Simulation summary

1. B20 PdAl: DFT (PBEsol) (remark: without LO-TO splitting) highest zone-center phonon frequency 345 cm⁻¹